Within GGA-PBEsol, LaRuSi2 [P21/m] (r2SCAN structure, axes b < a < c) is found to have a product ρλ of resistivity and mean free path (constant mean free path, from the conductivity's mean over directions) of 20.4 ×10⁻¹⁶ Ω m².

Within LAK, Mg₂Ni₃Si Laves phase (r2SCAN structure) is found to have a product ρλ of resistivity and mean free path (constant mean free path, along a) of 27.5 ×10⁻¹⁶ Ω m², a product ρλ of resistivity and mean free path (constant mean free path, along c) of 8.73 ×10⁻¹⁶ Ω m² and a product ρλ of resistivity and mean free path (constant mean free path, from the conductivity's mean over directions) of 16.0 ×10⁻¹⁶ Ω m².

SrPdCd2 [Cmcm] (r2SCAN structure, axes a < c < b) was studied in r2SCAN meta-GGA, where its product ρλ of resistivity and mean free path (constant mean free path, along a) equals 14.3 ×10⁻¹⁶ Ω m², its product ρλ of resistivity and mean free path (constant mean free path, along b) equals 25.2 ×10⁻¹⁶ Ω m², its product ρλ of resistivity and mean free path (constant mean free path, along c) equals 12.0 ×10⁻¹⁶ Ω m² and its product ρλ of resistivity and mean free path (constant mean free path, from the conductivity's mean over directions) equals 15.5 ×10⁻¹⁶ Ω m².

ReBe2 [P63/mmc] (r2SCAN structure) was studied in HSE06 hybrid DFT, where its product ρλ of resistivity and mean free path (constant mean free path, along a) equals 10.9 ×10⁻¹⁶ Ω m², its product ρλ of resistivity and mean free path (constant mean free path, along c) equals 7.50 ×10⁻¹⁶ Ω m² and its product ρλ of resistivity and mean free path (constant mean free path, from the conductivity's mean over directions) equals 9.47 ×10⁻¹⁶ Ω m².

Within GGA-PBEsol, Ge₂LaLi [Pnma] (r2SCAN structure, axes b < a < c) is found to have a product ρλ of resistivity and mean free path (constant mean free path, along a) of 51.1 ×10⁻¹⁶ Ω m², a product ρλ of resistivity and mean free path (constant mean free path, along b) of 24.4 ×10⁻¹⁶ Ω m², a product ρλ of resistivity and mean free path (constant mean free path, along c) of 58.3 ×10⁻¹⁶ Ω m² and a product ρλ of resistivity and mean free path (constant mean free path, from the conductivity's mean over directions) of 38.6 ×10⁻¹⁶ Ω m².

yttrium dodecaboride [Fm-3m] (r2SCAN structure) was studied in r2SCAN meta-GGA, where its product ρλ of resistivity and mean free path (constant mean free path) equals 18.6 ×10⁻¹⁶ Ω m².

LaRuGe3 [I4mm] (r2SCAN structure) was studied in LAK, where its product ρλ of resistivity and mean free path (constant mean free path, along a) equals 23.5 ×10⁻¹⁶ Ω m², its product ρλ of resistivity and mean free path (constant mean free path, along c) equals 12.7 ×10⁻¹⁶ Ω m² and its product ρλ of resistivity and mean free path (constant mean free path, from the conductivity's mean over directions) equals 18.3 ×10⁻¹⁶ Ω m².

LuGa3 [Pm-3m] (r2SCAN structure) was studied in HSE06 hybrid DFT, where its product ρλ of resistivity and mean free path (constant mean free path) equals 9.11 ×10⁻¹⁶ Ω m².